Calculated properties

Compound, Space group, Case, Theory, Remark, Result
hexagonal La2O3(0001) hydroxylated to 10.0 OH groups/nm², -, "Si atom (in Cl3Si; bonded to 3 Cl, and to O of the surface) of reacted SiCl4 (split into Cl3Si (on O) and Cl (on La)), coverage = 0.83/nm2", r²SCAN on r²SCAN+rVV10 geometries, "one of several forms of this termination; the surface is metastable, as it has a lower form; other products may be lower; a little less sure, as it converged slowly", "final-state partial charge on Si from Bader analysis, including the charge of the core hole 2.63 e; adsorbate's uptake of Bader electrons in response to core ionisation (overstates the charge transfer) 0.31"
scission of the germanium–oxygen bond in Ge(OH)3-OSiH3 (a molecular model for the oxide of SiGe) by H3PO4 in water, -, "associative pathway, 2 additional explicit waters, etchant concentration 1 mol/L", B3LYP-D4/C-PCM, this method missed its lab check, increase in Gibbs energy at 25 °C across the pair of points setting the barrier in ωB97M-V 35.3 kJ mol⁻¹
Si3N4 on polar GaN surfaces, -, N atom (bonded to 3 Si at 1.70 to 1.85 Å; 1.9 Å from the defect's centre; 3.6 Å into the amorphous Si3N4 from the interface at the N face (000-1) of GaN) at a Si dangling bond (backed by three N) (charge -1; 5.2 Å into the amorphous Si3N4 from the interface at the N face (000-1) of GaN) in a stack, HSE06 ΔSCF, atoms' shifts narrowly missed their lab check; one small model of the interface; includes this model's interface dipole, ΔBE(N 1s) vs. the interior average of defect-free GaN -1.37 eV
amorphous indium gallium zinc oxide with an atomic ratio of In:Ga:Zn = 4:1:1, -, "In atom (bonded to 6 O at 2.09 to 2.24 Å), quenched sample no. 6, free of defects", LAK on r²SCAN geometries, "such values missed their lab check, which had only other elements; a learned potential made the glass", ¹¹⁵In quadrupole coupling C_Q (eQV_zz/h) 76 MHz
bare (0001) face of beta-Si3N4, -, "C atom (bonded to 3 H and N; one of 4 alike) of intact adsorbed SiMe2(NMe2)2, coverage = 0.67/nm2", r²SCAN+rVV10, "the surface is metastable, as it has a lower form; at best metastable, as a reacted form is lower", C–H bond length 1.09 Å; C–N bond length 1.50 Å; vertical position with respect to the top non-H surface atom prior to adsorption 1.9 Å
gaseous Ga(EtCp)Me, -, name: (ethylcyclopentadienyl)(methyl)gallium, binary-encounter-Bethe (BEB) theory on Hartree-Fock orbitals with an ωB97M-V threshold, this method missed its lab check, maximum total EI cross section 22.3 Å²
argutite (GeO2), -, "substitutional Si impurity at the Ge site complexed with an O-site vacancy (Si(Ge)–V(O)), minimum-energy configuration at every charge state", DD-r²SCAN, not checked against measurements, "relaxation volume in charge state 0 -1.3 Å3; dE_f/dε for biaxial strain in the (001) plane, tension positive, q = 0 -130 meV/%; strain coefficient of the formation energy for uniaxial stress along [100], tension positive, charge state q = 0 -34 meV/%"
zinc-blende GaSb, "F-43m, No. 216", "H interstitial (H(i)), in the q = -1 charge state", r²SCAN + T-matrix, not checked against measurements; the defect's scattering is probably a little low; a charged defect's resonance can depend on the cell's size, "lowest resonant phonon-scattering frequency, sharp or broad, from the scattering phase shifts 2.6 THz"
Si–Si bond oxidation in Si(SiH3)F2-SiH3 (Si cluster model) by aqueous HO2⁻, -, "1 further explicit water, etchant at 1 mol/L, an alternative to the lowest path found, multistep oxidation", ωB97M-V/C-PCM//B3LYP-D4, "this method missed its lab check; rough, as a constrained structure stands in for a saddle; with so few waters the barrier may be far off", Gibbs free energy barrier at 25 °C (largest rise from the reactants or any preceding minimum) 30.3 kJ mol⁻¹
"O interstitial (O_i) near the interface, m-HfO2(001) on a-SiO2", -, "0.3 Å into the monoclinic HfO2 from interface 2, bonded to 2 Si at charge +2, bonded to 2 Si at charge -2", DFT-HSE06, one site in one model; the defect moves or rebonds away from this site; its depth differs with its charge, "net spin polarization N↑ − N↓ in charge state +1 1 μ_B; O–Si bond length, the shortest bond of the O atom, in charge state +1 1.602 Å; IAO charge of the O atom, charge state +1 -0.92 e; max. Hirshfeld spin per atom (O, q = +1) 0.57 μ_B"
BN, -, "boron recoil atom, hexagonal BN structure, bonded to 3 N, 192-atom cell at 0 K, at r2SCAN+rVV10's lattice, kicked about 3° off [10-10], 59° from pointing at a bonded neighbour, on a line that passes 0.1 Å from the N atom 2.9 Å ahead, one trajectory after a recoil of 67.5 eV", DFT-r2SCAN, not checked against measurements, maximum potential energy along the trajectory relative to the perfect crystal 47.14 eV
MgZnO2 (Pmc21) with 12.5% of the Zn sites occupied by Ge (2.6×10²¹ cm⁻³), -, "ordered alloy, periodic neutral dopants, undoped r2SCAN lattice parameters, site sym. m, w/o SOC", HSE06 on r²SCAN geometries, "not checked against measurements; the host is distorted throughout the cell; another form is close in energy, and other methods may prefer it", "calculated mean position of the lowest impurity band within the gap above E_VBM 0.25 eV; calculated bottom of the lowest dopant-induced band in the gap, with respect to the VBM 0.14 eV; calculated upper edge of the lowest in-gap impurity band above the VBM 0.31 eV; filling of the lowest impurity band in the gap 100 %; Ge-projected weight of the lowest gap impurity band 5 %; share on Ge's neighbours of the lowest impurity band in the gap 25 %"
"aqueous HO2⁻ oxidation of Si-C in Si(OH)2F-CH3, a cluster model for low-k organosilicate glass", -, multistep oxidation in 1 M etchant with 3 extra explicit solvent waters, ωB97M-V/C-PCM//B3LYP-D4, this method missed its lab check, Gibbs free energy of the reactant complex relative to the separated reactants at 25 °C -23.7 kJ mol⁻¹; free energy of the Si–O bond-forming transition state TS1 relative to the isolated reactants at 25 °C 10.2 kJ mol⁻¹; Gibbs free energy of the intermediate (adduct) relative to the separated reactants at 25 °C -13.2 kJ mol⁻¹; Gibbs energy ΔG of the post-reactive complex relative to the reactants at infinite separation (25 °C) -347.5 kJ mol⁻¹
amorphous In-Zn mixed oxide with a molar In-to-Zn ratio of 1:2, -, "O atom (bonded to 1 In and 3 Zn; 3.04 Å from the defect) at an O vacancy holding one H (charge -1; as H on metal; the missing O was bonded to 4 Zn; nearest metals Zn at 1.6 Å, Zn at 1.6 Å, Zn at 1.8 Å, Zn at 2.1 Å and Zn at 3.3 Å)", DFT-r2SCAN, "such values missed their lab check; a learned potential made the glass; it may ionize in a larger cell; metals trap two of the electrons, and in HSE06 such forms are almost never as stable as charge +1", C_Q(¹⁷O) 1.79 MHz; asymmetry ηQ of the quadrupole coupling tensor 0.60
amorphous Ga-Zn oxide (Ga:Zn = 5:1), -, "O atom (bonded to 1 Ga and 2 Zn; 3.56 Å from the defect) at interstitial H (charge +1; as a hydroxyl; nearest metals Ga at 2.3 Å, Zn at 2.3 Å, Ga at 2.6 Å, Ga at 2.7 Å and Ga at 2.8 Å)", HSE06 on r²SCAN geometries, such values missed their lab check; a learned potential made the glass; includes a lasting rearrangement of the glass, C_Q(¹⁷O) 4.87 MHz
anatase TiO2, I41/amd, "Mn on Ti's site, net spin 3 μB at charge 0 and 4 μB at charge -1", DFT-r2SCAN, -, "generalized coordinate change ΔQ, charge states 0/-1 1.41 amu^½ Å; largest shift in atomic position between the relaxed 0 and -1 charge states 0.11 Å"